{"compound": "(0 0 1)-oriented ZrCu2Na2S4 surface", "space_group": "C2/m, No. 12", "system": "13.0 Å film", "method": "HSE06", "theoretical lowest direct bandgap [eV]": 0.992}
{"compound": "Cu2SiSeTe2", "space_group": "Cmc2_1, No. 36", "method": "HSE06", "theoretical lowest direct bandgap [eV]": 1.241}
{"compound": "(10-10)-oriented Cd3S2Te surface", "space_group": "P6_3mc, No. 186", "system": "3.7 Å film", "method": "PBEsol", "theoretical lowest direct bandgap [eV]": 1.397}
{"compound": "MgHg3ZnTe5", "space_group": "R3m", "method": "WC", "remark": "doubtful: the gap is so narrow that the bands may be crossed or inverted", "theoretical lowest direct bandgap [eV]": 0.015}
{"compound": "Sr3As2", "space_group": "Immm", "system": "(010) surface, 11.9 Å film", "method": "HISS+SOC", "theoretical lowest direct bandgap [eV]": 0.889}
{"compound": "Mg2CdTe3", "space_group": "Cc", "system": "(010) surface, 13.7 Å film", "method": "r²SCAN+D3(BJ)-ATM", "theoretical lowest direct bandgap [eV]": 2.597}
{"compound": "MgSnBi2", "space_group": "I-42d", "system": "(110) surface, 9.5 Å film", "method": "HSEsol", "theoretical lowest direct bandgap [eV]": 0.930}
{"compound": "BaBe2N2", "space_group": "I4/mcm", "system": "(101) surface, 4.7 Å film", "method": "PBEsol", "theoretical lowest direct bandgap [eV]": 1.952}
{"compound": "HgK2SeTe", "space_group": "P2_1/m, No. 11", "method": "HSE06", "theoretical lowest direct bandgap [eV]": 1.504}
{"compound": "Mg2Cd2S3Te", "space_group": "R3m", "method": "HSE12", "theoretical lowest direct bandgap [eV]": 1.679}
{"compound": "(11-20)-oriented ordered Rb0.8K0.2H surface", "space_group": "R-3m, No. 166", "system": "6.2 Å film", "method": "LDA", "theoretical lowest direct bandgap [eV]": 1.986}
{"compound": "In3AlN3P", "space_group": "Cm", "system": "(010) surface, 10.7 Å film", "method": "HLE16", "theoretical lowest direct bandgap [eV]": 0.955}
{"compound": "In2Cu2MgS5", "space_group": "Cm, No. 8", "method": "HSE06", "theoretical lowest direct bandgap [eV]": 1.308}
{"compound": "Zn2Ge3O8", "space_group": "C2/m, No. 12", "method": "HSE06", "theoretical lowest direct bandgap [eV]": 4.277}
{"compound": "(11-20)-oriented TlKI2 surface", "space_group": "R-3m, No. 166", "system": "4.9 Å film", "method": "HSEsol", "theoretical lowest direct bandgap [eV]": 4.238}
{"compound": "(0 0 1)-oriented α-Mg2C3 surface", "system": "3.7 Å film", "method": "r²SCAN", "theoretical lowest direct bandgap [eV]": 1.867}
{"compound": "(1 0 0)-oriented HfSi2C3 surface", "space_group": "Imm2, No. 44", "system": "4.8 Å film", "method": "HISS", "theoretical lowest direct bandgap [eV]": 0.936}
{"compound": "Mg2SrI6", "space_group": "C2/m, No. 12", "system": "two-dimensional structure, 2 layers", "method": "HSE06+D3", "theoretical lowest direct bandgap [eV]": 4.514}
{"compound": "(0 1 0)-oriented Cu2SiTe3 surface", "space_group": "Fdd2, No. 43", "system": "18.7 Å film", "method": "HSE06", "theoretical lowest direct bandgap [eV]": 0.954}
{"compound": "OsBa2H6", "space_group": "Fm-3m, No. 225", "method": "OFR2", "theoretical lowest direct bandgap [eV]": 2.392}
{"compound": "(1 0 0)-oriented Sn2Pt2NbSc surface", "space_group": "Pmn2_1, No. 31", "system": "4.4 Å film", "method": "PBEsol", "remark": "doubtful: the gap is so narrow that the bands may be crossed or inverted", "theoretical lowest direct bandgap [eV]": 0.191}
{"compound": "BiScO3", "space_group": "Pnma, No. 62", "method": "mBEEF", "theoretical lowest direct bandgap [eV]": 3.349}
{"compound": "NaO", "space_group": "P63/mmc", "system": "(11-20) surface, 3.7 Å film", "method": "HISS", "theoretical lowest direct bandgap [eV]": 3.170}
{"compound": "ScGaN2", "space_group": "Cm", "system": "(010) surface, 6.7 Å film", "method": "HISS", "theoretical lowest direct bandgap [eV]": 3.249}